| Compound | Case | Theory | Remark | Fermi-contact hyperfine coupling a for silicon-29 [MHz] | A_dip(²⁹Si) (A∥ = A_iso + 2A_dip) [MHz] |
|---|---|---|---|---|---|
| Si | Pt in an interstitial position, charge +1, spin 1/2, about C2h symmetry, nucleus: Si with 4 Si at 2.32 to 2.60 Å and 1 Pt at 2.41 Å, 2.6 Å from the atom with the most spin, mean of 4 alike | r2SCAN on HSE06 geometries | probably depends on the cell's size; the isotropic part lacks core polarization | -0.12 | -2.63 |